compound	space group	functional	result
Rb2NaUCl8	P2/m	r²SCAN+U	hole mass (along [10−1]) 4.6 m_e
tetragonal Ba2 Sb1	I4/mmm	r²SCAN+rVV10	absorption of a small sphere in water (400 to 700 nm) 12 μm²/μm³; absorption of a small sphere in water (700 to 1350 nm) 5.2 μm²/μm³
orthorhombic Al3 Ca1 Ir2	Cmcm	DFT-r2SCAN	elastic constant (C44) 68.5 GPa; elastic constant (C55) 37.2 GPa; elastic constant (C66) 31.4 GPa
triclinic Cl8 Li2 Np1 Pb1	P1̄	r²SCAN+U	electrons per atom (filled shells, Pb 6s) 2.0; band centre from the valence band top (filled shells, Pb 6s) -5.94 eV; electrons per atom (filled shells, Pb 6p) 1.2; electrons per atom (filled shells, Np 6d) 2.1; electrons per atom (filled shells, Np 5f) 3.8; band centre from the valence band top (filled shells, Np 5f) -1.21 eV
tetragonal Al1 Au4 Ba2 Sn3	P4̄m2	DFT-r2SCAN	interband ε2 (3 eV) 9.9; interband ε2 (5 eV) 6.2
Nb2PdAu	Cmmm	DFT-r2SCAN	states at Fermi level with spin-orbit coupling 0.56 per eV per atom
triclinic barium divanadate	P1̄	DFT-r2SCAN	hole mass (at 39° from the normal to the ac plane) 2.6 m_e; hole mass (at 19° from the normal to the bc plane) 9.1 m_e; hole mass (at 44° from c) 28 m_e
orthorhombic Ce2 Cl4 F3 K1	Cmmm	r²SCAN+U	hole mass (along a) 32 m_e
tetragonal Mg1 Mo1 Rh6	P4/mmm	DFT-r2SCAN	field gradient Vzz (Mg) 0.44 ×10²¹ V/m²; field gradient's asymmetry (Mg) 0.00; quadrupole coupling size (Mg) 2.11 MHz; highest NQR line (Mg) 0.632 MHz; field gradient Vzz (Mo) -0.28 ×10²¹ V/m²; field gradient's asymmetry (Mo) 0.00
tetragonal Au1 Ga4 Ir3 Y2	P4̄m2	DFT-r2SCAN	interband ε2 (0.5 eV) 88; interband ε2 (0.75 eV) 51; interband ε2 (1 eV) 33; interband ε2 (1.25 eV) 29; interband ε2 (1.5 eV) 24; interband ε2 (2 eV) 16
CaMg2In3	P63/mmc	DFT-r2SCAN	electrons per atom (filled shells, In 5s) 1.5; band centre from the Fermi level (filled shells, In 5s) -5.34 eV; electrons per atom (filled shells, In 5p) 2.7; band centre from the Fermi level (filled shells, In 5p) -2.51 eV
orthorhombic Ir2 V1 Zn2	Cmmm	DFT-r2SCAN	field gradient Vzz (V) 0.96 ×10²¹ V/m²; field gradient's asymmetry (V) 0.46; quadrupole coupling size (V) 1.21 MHz; highest NQR line (V) 0.253 MHz; field gradient Vzz (Zn) 1.27 ×10²¹ V/m²; field gradient's asymmetry (Zn) 0.61